Simulation summary

| crystal | case | method | remark | Zr 3d5/2 core-level shift with respect to the substrate line [eV] | Zr 3d5/2 core-level shift excluding final-state screening, relative to the same line of the substrate [eV] | final-state (screening) contribution to the Zr 3d5/2 binding energy shift from the substrate line [eV] |
|---|---|---|---|---|---|---|
| pristine (-111) facet of m-ZrO2 | surface Zr atom (bonded to 6 O, and to Cl of the adsorbate; 1.3 Å below the adsorbate-free surface's top heavy atom; one of 2 alike) beside intact adsorbed BCl3, adsorbate coverage of 0.75 per nm² | r2SCAN ΔSCF on r2SCAN+rVV10 geometries | its lab check passed, but had no case like this; less sure for a transition metal in a compound | 0.07 | 0.06 | 0.01 |